## VTi2NbO8 [Cmm2]
DFT-PBEsol results
net spin moment: 0.16 μB per atom

## Al₉Cu₄NiRu₂ [#99]
DFT (r2SCAN) results
compression modulus: 148 GPa

## LaO₆OsSb [#149]
DFT (r2SCAN) results
C11: 205.8 GPa
C12: 191.4 GPa
C13: 102.6 GPa
C33: 161.3 GPa
C44: 58.94 GPa
max. atomic spin moment m_s: 1.608 μ_B

## Cl₆MoTl [#225]
DFT (LDA) results
DOS within ~0.2 eV of E_F: 0.979 states/eV per atom
spin polarisation of the electronic states near the Fermi level: 95.80 %
max. atomic spin moment m_s: 0.736 μ_B

## MgCoFe2B [P4/mmm]
vdW-DF results
DOS within ~0.2 eV of E_F: 0.868 states/eV per atom
spin polarisation of the electronic states near the Fermi level: -78.54 %
max. atomic spin moment m_s: 1.886 μ_B

## FeSi [#221], +1% biaxial strain in the (111) plane
DFT (r2SCAN) results
remark: doubtful: the k-mesh, or the interpolation on it, may be too coarse
DOS within ~0.2 eV of E_F: 0.273 states/eV per atom
mean Fermi speed: 1.511 10⁵ m/s

## Cs₂HKO₈Se₂ [#12]
DFT (r2SCAN) results
volume per atom: 18.3 Å³/atom

## Al₄BP₅ [#119]
DFT-PBEsol results
heat of formation: -0.39 eV/atom

## In8Al2P8BiSb [Pm]
DFT-PBEsol results
volume per atom: 26.4 Å³/atom

## I₆Na₂Pd [#148]
optB88-vdW results
heat of formation: -0.98 eV/atom

## Mo3VSe8 [Imm2]
r2SCAN+rVV10 results
DOS within ~0.4 eV of E_F: 0.331 states/eV per atom

## AuBi₂CuTe₆ [#8], +2.4% uniaxial strain along [001]
hybrid DFT (HSE06) results
volume per atom: 33.8 Å³/atom